Calculated properties

scalar-relativistic MP2 run on two-atom system of uncharged Ne and In in free space, zero of energy at infinitely separated atoms, lowest electronic state obtained (remark: not checked against measurements) finished: interaction energy (0.5 Å apart) = 974.7 eV, interaction energy (0.6 Å apart) = 550.9 eV, interaction energy (0.7 Å apart) = 330.3 eV, interaction energy (0.8 Å apart) = 208.5 eV, interaction energy (0.9 Å apart) = 136.0 eV, interaction energy (1 Å apart) = 88.50 eV
HSE06 on r2SCAN+rVV10 geometries run on Mg/Si co-doped rocksalt GaN with 8.33% Mg and 8.33% Si on the cation sites, zero pressure, one Ga40Mg4Si4N48 SQS (remark: not checked against measurements) finished: highest filled level relative to the wurtzite phase's (aligned at the anions) = -0.01 eV, lowest empty level relative to the wurtzite phase's (aligned at the anions) = -0.77 eV
B3LYP-D4/C-PCM with no outer waters run on monocation [Fe(C2H7O7P2)(OH)(H2O)4]⁺ in water solution, octahedral, sextet, ligand bound by 1 phosphoryl O, protonated at alcohol O and phosphoryl O ×3; ligand, in any protonation state: 1-hydroxyethane-1,1-diphosphonate finished: O-H bond length of the most positive H = 0.972 Å, zero-point energy = 604.5 kJ/mol, coordination number of Fe = 6
r2SCAN+rVV10 run on rutile-phase TiO2 containing 4 Al in place of Ti and 2 vacant O sites per 12 formula units, single SQS, relaxed to zero stress (remark: not checked against measurements) finished: energy relative to 0.667 rutile TiO2 + 0.167 corundum Al2O3 = 311.0 meV per formula unit
LAK ΔSCF on r2SCAN geometries run on amorphous In-Zn oxide (In:Zn = 1:5), Zn atom (neighbours O at 1.92, 1.93, 1.93 and 1.99 Å; nearest metal Zn at 3.12 Å; 2.47 Å from the defect) at interstitial H (charge +1; as a hydroxyl; nearest metals Zn at 2.5 Å, Zn at 2.5 Å, Zn at 2.5 Å, Zn at 2.6 Å and Zn at 2.7 Å) (remark: not checked against measurements; a learned potential made the glass; without the cell's charged background, about 0.2 eV higher per unit of positive charge) finished: core-level Zn 2p binding-energy shift (relative to its element's mean in the defect-free film) = -0.08 eV
r2SCAN ΔSCF on r2SCAN+rVV10 geometries run on pristine Rh(111), N atom (bonded to 2 C and Hf, and to Rh of the surface; one of 3 alike) of intact adsorbed Hf(NMe2)4, surface coverage 1.01 nm⁻² (remark: its lab check passed, but had no case like this) finished: core-level N 1s binding energy (from the Fermi level, calibrated to one measured line) = 398.55 eV
optB88-vdW//r2SCAN+rVV10 run on non-crystalline RuO2 skin on Ru(0001) carrying 3.8 OH groups per nm² (native oxide of ruthenium, modelled), reaction O-H* + SiMe3(NMe2) → O-SiMe3* + HNMe2 (SiMe3(NMe2) = (dimethylamino)trimethylsilane), lateral cell area: 1.57 nm² (remark: r2SCAN+rVV10 missed its lab check on barriers; a structure isn't fully relaxed; includes a change of the surface's moments; includes a rearrangement of the surface; its electronic state is in doubt; one patch of a glass that a learned potential made; other bonds change too) finished: activation barrier (from the adsorbed state) = 0.86 eV
ωB97M-V//ωB97X-D3(BJ) run on gaseous IrF2⁺, quintet, cation of: iridium difluoride (remark: the triplet is spin-contaminated, so the true gap may differ much) finished: electronic energy of the triplet relative to the quintet = 0.26 eV
r2SCAN+rVV10 run on initially bare Mo(100), after adsorbing 15.2 N per nm², reaction NH3(g) → N(surface) + 3/2 H2(g), 0.79 nm² cell (remark: this method missed its lab check; a rebuilt layer, which a real surface needn't reach; r2SCAN+rVV10's magnetism here may be an artefact) finished: mean reaction energy (from zero up to this coverage) = -0.60 eV
ωB97M-V//r2SCAN+rVV10 run on hydroxyl-terminated monoclinic-phase HfO2(001) carrying 7.6 bridging OH groups per nm², etch step *Hf + *OH + HF(g) + H2O(g) → *Hf-F + H2O(g) + H2O(g) (HF turning OH into H2O, with H2O as the proton's relay), lateral cell area of 1.06 nm² (remark: not checked against measurements; other bonds change too) finished: reaction energy (from the separated reactants to the separated products, at the best site found) = -0.44 eV
rev-vdW-DF2 run on bare Ru(0001) surface, band of the antisymmetric C-H stretch of CH3 bonded to N (the lower in wavenumber of 2 such; 4 modes per cell) at the reacting site after the step Hf(NMe2)4 → Hf(NMe2)3* + NMe2*, lateral cell size 1.0 nm² (remark: the product may have lower forms) finished: mean length of the stretching bonds = 1.112 Å
r2SCAN run on a-InGaZnO4 obtained at a quenching rate of 270 K ps⁻¹, O atom (bonded to 1 In, 1 Ga and 2 Zn; 2.41 Å from the defect) at an O vacancy (charge +2; the missing O was bonded to 2 In and 2 Zn; nearest metals Zn at 1.6 Å, Zn at 1.9 Å, In at 2.5 Å, In at 2.6 Å and Ga at 3.0 Å) (remark: not checked against measurements; a learned potential made the glass; includes a lasting rearrangement of the glass; without the cell's charged background, about 0.2 eV higher per unit of positive charge; with the core hole its sign may differ) finished: initial-state O 1s binding-energy shift (relative to its element's mean in the defect-free film) = 0.14 eV, initial-state O 1s binding-energy shift (relative to the same atom without the defect) = -0.03 eV
r2SCAN + defect scattering theory run on OsAl (Pm-3m) (remark: not checked against measurements; spin-orbit coupling would change it; it's magnetic in only some functionals) finished: residual resistivity per at.% of excess Os (dilute limit, with Os on Al's site as the compensating defect) = 5.78 μΩ cm
HSE06 ΔSCF on r2SCAN geometries run on amorphous 2:1:3 indium-gallium-zinc oxide, Zn atom (neighbours O at 1.89, 1.90, 2.02 and 2.02 Å; nearest metal Ga at 2.88 Å; 2.48 Å from the defect) at interstitial H (charge +1; as a hydroxyl; nearest metals Zn at 2.5 Å, Zn at 2.5 Å, In at 2.7 Å, Zn at 2.7 Å and In at 3.0 Å) (remark: not checked against measurements; a learned potential made the glass; without the cell's charged background, about 0.2 eV higher per unit of positive charge) finished: core-level Zn 2p binding-energy shift (relative to its element's mean in the defect-free film) = 0.31 eV
r2SCAN run on fcc Ir Σ3 (112)[1-10] symmetric tilt grain boundary (remark: not checked against measurements) finished: work of separation = 4.98 J/m²
LAK run on φ-AgIn2 (I4/mcm), crystal structure from r2SCAN finished: mean Fermi velocity = 13.4 ×10⁵ m/s
RPBE run on silver at the coincidence-lattice interface of copper (111) with the (0001) face of β-phase Si3N4, one solute atom per 0.50 nm², with Si3N4 strained -0.3% and -0.3% to fit a 9:1 surface-cell match at 0° rotation (remark: the same calculation in r2SCAN missed its lab check; an idealized interface, with no sites tried inside the Si3N4; the conductor would break within itself first; the fracture surfaces are metastable; includes a transfer of charge that parted faces wouldn't have) finished: Rice-Wang change in the work of separation per solute atom (negative if embrittling) (solute on the Si3N4 fracture surface) = 0.37 eV
r2SCAN with spin–orbit coupling + Boltzmann transport with a constant mean free path run on D019 WIr3, crystal structure from r2SCAN (remark: not checked against measurements) finished: transverse orbital magnetoresistance Δρ/ρ (averaged over three axes, with field times mean free path at 100 T nm) = 1.7 %, transverse orbital magnetoresistance Δρ/ρ (averaged over three axes, with field times mean free path at 1000 T nm) = 42 %, longitudinal orbital magnetoresistance Δρ/ρ (averaged over three axes, with field times mean free path at 100 T nm) = 0.21 %, longitudinal orbital magnetoresistance Δρ/ρ (averaged over three axes, with field times mean free path at 1000 T nm) = 5.2 %
r2SCAN + T-matrix and Boltzmann transport run on diamond-cubic Ge (Fd-3m), interstitial Si, charge +2, no free-carrier scattering, 1e20 defects/cm³ (remark: this method missed its lab check on dopants that give free carriers) finished: lattice thermal conductivity at 200 K = 60.7 W/(m K), lattice thermal conductivity at 400 K = 31.7 W/(m K), lattice thermal conductivity at 600 K = 21.8 W/(m K)
rev-vdW-DF2 run on the reaction C2H6* → 2 CH3* on Cu(111) finished: C-C distance in the transition state (breaking bond) = 2.20 Å, magnitude of the transition state's imaginary frequency (rigid slab) = 473 cm-1, net Bader charge on the adsorbate in the transition state = -0.10 e, zero-point correction to the forward barrier = -0.12 eV
r2SCAN run on amorphous indium gallium oxide with an atomic In:Ga ratio of 1:1, Ga atom (bonded to 5 O at 1.82 to 2.17 Å), undefected host, quenched structure no. 2 (remark: such values missed their lab check; a learned potential made the glass) finished: quadrupole coupling C_Q of ⁷¹Ga = -13.1 MHz, field-gradient asymmetry η = 0.75
HISS run on oxygen vacancy in amorphous In–Ga–Zn–O (In:Ga:Zn = 5:1:3), number of atoms: 168, sample index: 5 (remark: a learned potential made the glass; not checked against measurements; corrected for the glass's own relaxation) finished: transition level below conduction band (+2/0, between each charge's most stable site) = 0.04 eV
r2SCAN+rVV10//rev-vdW-DF2 run on W(CH)(a) → W(a) + CH(a) on the (110) face of tungsten (remark: this method puts whole depositions too far uphill) finished: reaction energy (each species adsorbed separately) = -0.45 eV
HSE06 on r2SCAN+rVV10 geometries run on NaCl-type AlN with Sc substituting 33.3% of the cations, zero pressure, one Al32Sc16N48 SQS (remark: this method missed its lab check) finished: calculated band gap (counting any defect levels) = 2.50 eV